At the r2SCAN meta-GGA level, Hf8Ta4C7N4 (space group #156) shows a density of 13.62 g/cm^3, an E_hull (compound itself excluded from the hull) of 38 meV per atom, a cohesive energy of the solid of 8.02 eV per atom and a D(EF) of 0.24 per eV per atom. At the r2SCAN+rVV10 level, TaCo3CuAs4 (space group #6) shows a density of 8.97 g/cm^3, an E_hull (compound itself excluded from the hull) of 201 meV per atom, a cohesive energy of the solid of 4.52 eV per atom and a D(EF) of 0.39 per eV per atom. At the r2SCAN meta-GGA level, Na2TcPb (space group R3m) shows a density of 5.81 g/cm^3, an E_hull (compound itself excluded from the hull) of 57 meV per atom, a cohesive energy of the solid of 2.94 eV per atom and a D(EF) of 0.50 per eV per atom. According to r2SCAN meta-GGA, AgTiNbO5 (space group #62) has a density of 5.08 g/cm^3, an E_hull (compound itself excluded from the hull) of 17 meV per atom and a cohesive energy of the solid of 6.06 eV per atom. According to r2SCAN meta-GGA, Fe2Ti3N3 (space group I4/mmm) has a density of 6.04 g/cm^3, an E_hull (compound itself excluded from the hull) of 59 meV per atom, a cohesive energy of the solid of 6.12 eV per atom and a D(EF) of 0.38 per eV per atom. According to r2SCAN meta-GGA, AcCuO3 (space group Pm-3m) has a density of 9.38 g/cm^3, an E_hull (compound itself excluded from the hull) of -74 meV per atom, a cohesive energy of the solid of 5.47 eV per atom and a D(EF) of 0.07 per eV per atom. At the DFT (PBEsol) level, TcFeCo2 (space group #63) shows a density of 10.39 g/cm^3, an E_hull (compound itself excluded from the hull) of 16 meV per atom and a D(EF) of 0.92 per eV per atom. According to r2SCAN+U+rVV10, BiFe3O6 (space group P63/mcm) has a density of 6.24 g/cm^3 and an E_hull (compound itself excluded from the hull) of 334 meV per atom. At the r2SCAN meta-GGA level, BaAuInO4 (space group #52) shows a density of 7.62 g/cm^3, an E_hull (compound itself excluded from the hull) of 43 meV per atom and a cohesive energy of the solid of 4.40 eV per atom. At the r2SCAN+rVV10 level, TeO3 (space group #221) shows a density of 5.49 g/cm^3, a cohesive energy of the solid of 3.57 eV per atom and a D(EF) of 0.227 per eV per atom. When TeO3 (R-3c) is measured, the density is 5.07 g/cm³. At the r2SCAN meta-GGA level, CuAu-type MgIn (spin-restricted) shows a density of 5.09 g/cm^3, a cohesive energy of the solid of 2.19 eV per atom and a D(EF) of 0.355 per eV per atom. According to r2SCAN+rVV10, In2GeTe4 (space group Cmc21) has a density of 5.56 g/cm^3, an E_hull (compound itself excluded from the hull) of 70 meV per atom and a cohesive energy of the solid of 3.02 eV per atom. According to r2SCAN+rVV10, Ti3PtP2 (space group Pmma) has a density of 7.07 g/cm^3, an E_hull (compound itself excluded from the hull) of 81 meV per atom, a cohesive energy of the solid of 5.82 eV per atom and a D(EF) of 0.75 per eV per atom. At the r2SCAN meta-GGA level, GdWC2 (space group #62) shows a density of 11.42 g/cm^3, an E_hull (compound itself excluded from the hull) of 10 meV per atom, a cohesive energy of the solid of 7.13 eV per atom and a D(EF) of 0.28 per eV per atom. According to r2SCAN+rVV10, BiAl2Se5 (space group #2) has a density of 4.80 g/cm^3, an E_hull (compound itself excluded from the hull) of 86 meV per atom and a cohesive energy of the solid of 3.62 eV per atom. At the r2SCAN+rVV10 level, Sb4Se5S (space group #164) shows a density of 5.67 g/cm^3, an E_hull (compound itself excluded from the hull) of 102 meV per atom and a cohesive energy of the solid of 2.97 eV per atom.